{"formula": "gaseous LaCl3(thf)", "case": "name: trichloro(tetrahydrofuran)lanthanum", "xc": "ωB97M-V//ωB97X-D3(BJ)", "contribution of lanthanum 5d atomic orbitals to the molecular orbital holding the excess electron in the relaxed anion [%]": 45, "contribution of lanthanum 6s atomic orbitals to the molecular orbital holding the excess electron in the relaxed anion [%]": 35, "contribution from outside the free atoms' occupied shells to the extra electron's orbital in the optimised anion [%]": 17, "root-mean-square orbital radius r_rms of the excess electron (relaxed anion) [angstrom]": 2.5}